Computed values

calcium nickel antimonide (CaNiSb) (F-43m, No. 216) / r2SCAN meta-GGA / width of the energy window containing the central 80% of the filled nickel d-orbital weight 1.92 eV